Calculated properties

compound & symmetry & method & conduction-band effective mass [m_0] \\
\hline
Cs2Ca2AsP & P4mm & vdW-DF & 0.23 \\
CdLiCsTe$_2$ & #119 & TM & 0.19 \\
Sr$_3$Ba$_3$B$_2$P$_2$O$_6$ & #187 & r2SCAN+D3(BJ) & 0.98 \\
Zn$_2$Hg$_2$MgSe$_5$ & #119 & DFT-r2SCAN & 0.08 \\